First-principles data

| Formula | Case | Theory | Remark | Result |
|---|---|---|---|---|
| Ti substituting for Al at the Σ5 (310)[001] symmetric tilt grain boundary in NiAl with the CsCl structure | one solute atom per 0.78 nm² | DFT (r2SCAN) | not checked against measurements | solute binding energy at the most stable site relative to a substitutional site in bulk NiAl, negative if bound -0.29 eV |
| gas-phase reaction Hf(MeCp)2(CH3)2 + HOSiH2OSiH2OH → Hf(OSiH2OSiH2OH)(MeCp)(CH3)2 + MeCpH | second reactant: a molecular model of a pair of neighbouring silanols; surface modeled: silica; MeCpH: 1-methylcyclopentadiene | transition-state theory with Eckart tunneling on PW6B95-D3(BJ)//ωB97X-D3(BJ) | not checked against measurements; a proton relay through the neighboring OH wasn't searched, and can be far lower; another of the model's groups binds in the highest saddle, which may lie too low; part of the path wasn't followed, so the barrier may be higher | log10(k_∞/cm³ molecule⁻¹ s⁻¹) at 100 °C -24.3; log10(k_∞/cm³ molecule⁻¹ s⁻¹) at 200 °C -22.8; log10(k_∞/cm³ molecule⁻¹ s⁻¹) at 300 °C -21.9; log10(k_∞/cm³ molecule⁻¹ s⁻¹) at 400 °C -21.1 |
| Ge–H oxidation reaction of GeH(GeH3)2-H (a model cluster for germanium) with the ClO⁻ ion in aqueous solution | 3 further explicit waters, etchant at 1 mol/L, one-step oxidation | ωB97M-V/C-PCM//B3LYP-D4 | this method missed its lab check; B3LYP-D4 and ωB97M-V disagree, so the saddle may be misplaced; ωB97M-V's barriers for Ge and SiGe are far above those from measured etch rates | overall free-energy barrier ΔG‡ (25 °C, largest climb from the reactants or any earlier minimum) 136.4 kJ mol⁻¹; common logarithm of the transition-state theory (TST) rate per bond per second in 1 molar etchant at 25 °C -11.1 |
| gaseous Mg(NH2)⁺ | singlet, cation of: amidomagnesium | ωB97X-D3(BJ) | - | d(Mg–N) 1.827 Å |
| elementary step CH3C(C)CH3* + * → CH3C(C)CH2* + H* on Ru(10-11) | - | rev-vdW-DF2 | this method missed its lab check | transition-state energy relative to the adsorbed reactant 0.28 eV |
| O vacancy–NH complex near the amorphous SiO2/amorphous InGaZnO4 interface (model 2) | 1.3 Å into the amorphous InGaZnO4 from interface 2 | HISS | one site in one model; includes a wider rearrangement of the stack; its depth differs with its charge; the same calculation in HSE06 missed its lab check | defect level (+2/0) above E_V of a-InGaZnO4 1.98 eV |
| Magnéli phase tetratitanium heptaoxide | - | rev-vdW-DF2 | open d shells are described poorly without a U | phonon cutoff frequency ν_max, excluding LO–TO splitting 601 cm⁻¹; zero-point vibrational energy 0.065 eV/atom; lattice vibrational entropy at T = 298 K per mol of formula units 195.1 J/(mol K) |
| MoOI2 adsorbed on Mo(110) | - | detailed balance with unit sticking on rev-vdW-DF2 | this method missed its lab check on binding energies; some starts fell apart, so it may be short-lived | log10 of the desorption rate constant in s⁻¹ at 200 °C -46.6; log10 of the desorption rate constant in s⁻¹ at 300 °C -35.2; log10 of the desorption rate constant in s⁻¹ at 400 °C -27.1 |
| a-InGaZnO4 (low density, 5.53 g/cc) | interstitial H (charge 0; as H on metal; nearest metals Zn at 1.7 Å, Zn at 1.8 Å, Ga at 3.1 Å, Zn at 3.4 Å and Ga at 3.6 Å) | LAK on r²SCAN geometries | not checked against measurements; a learned potential made the glass; the structure isn't a minimum in HSE06; this form is never the stable one in HSE06 | standard deviation of the full EPR spectrum due to In, Ga and H hyperfine splittings 10.2 mT; overall ESR hyperfine broadening from In, Ga and H nuclei (standard deviation σ, single dominant nucleus excluded) 2.9 mT; normalized participation ratio of the spin density (~170-atom cell) 0.038 |
| gas-phase reaction e + SbCl3(NH3) → SbCl2(NH3) + Cl⁺ + 2e | - | r²SCAN-D4//ωB97X-D3(BJ) | not checked against measurements | thermochemical threshold at 0 K 16.51 eV |
| Ta(NMe2)5 adsorbed on bare α-quartz SiO2(0001), closed by siloxane bridges | coverage 0.70 per nm², intact | r²SCAN+rVV10 | not checked against measurements | adsorption energy E_ads (negative = exothermic) -0.66 eV |
| gaseous GaF(OCH3)2 | - | RPBE//r²SCAN+rVV10 | only r2SCAN+rVV10 has a lab check's verdict | dimerisation energy per dimer formed, with bound dimers negative -1.46 eV |
| Ni substituting for Al at the Σ5 (310)[001] symmetric tilt grain boundary in CsCl-type RuAl | one solute atom per 0.84 nm² | RPBE | not checked against measurements | solute binding energy at the most stable site relative to a substitutional site in bulk RuAl, negative if bound -0.62 eV |
| otherwise hydrogen-terminated Si(001) 2x1 surface with rebonded SB-type steps | reaction GeH3SiH3(g) → GeH3* + SiH3* (dissociative adsorption) at two neighbouring rebonded atoms at a step's foot (bare Si and bare Si), 4.73 nm² cell | r²SCAN+rVV10 | other bonds change too; the product isn't quite the equation's | ΔE_ZPE of the product state, referenced to the separated reactants -0.01 eV |
| bare W(110) slab | reaction [CH3O3S]* + Hf(NMe2)4 → NMe2* + [CH3O3S]Hf(NMe2)3* (Hf(NMe2)4 = tetrakis(dimethylamido)hafnium) at a full inhibitor layer of methanesulfonic acid (bound by MeSO3H → CH3SO3* + ½ H2; 6.1 per nm²), 1.48 nm² cell, gas at 10 Pa | transition-state theory on optB88-vdW//r²SCAN+rVV10 | not checked against measurements; an inhibitor lifts off the surface, over an unknown barrier; from a constrained structure, not a true saddle; includes a rearrangement of the surface; with estimated vibrations | log10 of the first-order rate constant for reaction of the adsorbed species, in s⁻¹, at 250 °C -57.0 |
| gas-phase reaction Ge(OEt)4 + HF → GeF(OEt)3 + EtOH | - | ωB97M(2)//PBE0-D3(BJ) | not checked against measurements | ΔH_rxn at 298 K -19.4 kJ mol⁻¹ |